{"compound": "AlZn2AgTe4", "space_group": "I-42m", "system": "point defect V_{Te}", "method": "the study of a defect in DD-RSH-CAM (with r2SCAN's lattice and size correction)", "defect's donor level by DD-RSH-CAM, below the conduction-band bottom [eV]": 1.59, "defect's acceptor level by DD-RSH-CAM, above the valence-band top [eV]": 1.87, "distance of the anion vacancy's deepest level from a band edge, by DD-RSH-CAM [eV]": 0.87}
{"compound": "NbTeSe", "space_group": "P21/m", "method": "rev-vdW-DF2", "density [g/cm³]": 6.92, "energy above competing phases [meV/atom]": 30, "states at Fermi level [per eV per atom]": 0.59}
{"compound": "TaZnSr2O5F", "space_group": "Pc", "method": "r²SCAN", "formation energy [eV/atom]": -3.07}
{"compound": "HfCuCsTeS2", "space_group": "Cmcm", "method": "r2SCAN+rVV10", "density [g/cm³]": 5.76, "energy above competing phases [meV/atom]": 46, "cohesive energy [eV/atom]": 4.64}
{"compound": "Rh3Mg2Lu2Te8", "space_group": "R-3m", "method": "rev-vdW-DF2", "formation energy [eV/atom]": -0.71}
{"compound": "GaSiAs", "space_group": "Imm2", "method": "r²SCAN", "formation energy [eV/atom]": -0.28}
{"compound": "Re7Pa4Ge6", "space_group": "Im-3m", "method": "r²SCAN", "density [g/cm³]": 14.84, "energy above competing phases [meV/atom]": -84, "cohesive energy [eV/atom]": 6.41, "states at Fermi level [per eV per atom]": 0.64}
{"compound": "Zr18KC9Br18", "space_group": "P-3m1", "method": "r²SCAN", "density [g/cm³]": 4.87, "energy above competing phases [meV/atom]": 10, "cohesive energy [eV/atom]": 5.69, "states at Fermi level [per eV per atom]": 0.37}
{"compound": "praseodymium aluminate (PrAlO3)", "space_group": "I4/mcm", "system": "(2 1 1) facet", "method": "r²SCAN", "surface energy [J/m2]": 1.74}
{"compound": "Ga13Cs3As10", "space_group": "Pm-3", "method": "r2SCAN+rVV10", "formation energy [eV/atom]": -0.40}
{"compound": "VO5BH2(0 1 1)", "space_group": "P-1", "method": "r2SCAN+U+rVV10", "surface energy [J/m2]": 0.38}
{"compound": "CdCa7O8", "space_group": "P4/mmm", "method": "r²SCAN", "net magnetic moment [μB/atom]": 0.00}
{"compound": "PbNiO2", "space_group": "Imma", "system": "(001) surface", "method": "r²SCAN", "adsorption energy of H2O by the try's functional [eV]": -0.48}
{"compound": "Mg10Ni5Sc4O21", "space_group": "C2/m", "method": "HSE", "computed least direct gap [eV]": 5.10, "energy above competing phases [meV/atom]": 49}
{"compound": "YCu2O4", "space_group": "C2/c", "method": "r2SCAN+U+rVV10", "density [g/cm³]": 6.17, "energy above competing phases [meV/atom]": -51}
{"compound": "Au3Lu3Sb4", "space_group": "R3m", "method": "r²SCAN", "net magnetic moment [μB/atom]": 0.00}
{"compound": "SrTaO3", "space_group": "Pnma", "system": "neutral O vacancy", "method": "r²SCAN", "change of the net moment by a vacancy [μB]": 0.00}
{"compound": "Be8Ge8P15N", "space_group": "P1", "method": "r²SCAN", "net magnetic moment [μB/atom]": 0.00}
{"compound": "Al9Co2La(1 0 1)", "space_group": "I41/amd", "system": "spin-unpolarized", "method": "r²SCAN", "surface energy [J/m2]": 1.16}
{"compound": "ZrGaF7", "space_group": "P21", "method": "r²SCAN", "net magnetic moment [μB/atom]": 0.00}
{"compound": "BaCu2Ga", "space_group": "R-3m", "method": "GGA-PBEsol", "formation energy [eV/atom]": -0.22}
{"compound": "Tl3Eu(10-10)", "space_group": "P63/mmc", "method": "RPBE", "remark": "relaxed again to a volume 11% larger than its try's", "adsorption energy of N by RPBE [eV]": 0.48}
{"compound": "rubidium phosphate (Rb3PO4)", "space_group": "Pmmn", "method": "HSE", "computed least direct gap [eV]": 5.55, "computed band gap with spin-orbit coupling [eV]": 5.55}
{"compound": "PtCs2Ge3(10-10)", "space_group": "P-62m", "method": "r2SCAN+rVV10", "work function [eV]": 2.58}